At the hybrid DFT (HSE06) level, F on O's site next to Li on Zn's site in InGaZnO4 in P2/m (Ga and Zn ordered in rows, charge +1, spin 1/2, on the O site with 3 In and 1 Zn at a mean 2.12 Å, about Cs symmetry, nucleus: O with 2 Ga at 1.97 Å and 1 Li at 2.13 Å, with the most spin) shows a p-orbital spin population in the atom's PAW sphere of 0.660 electrons.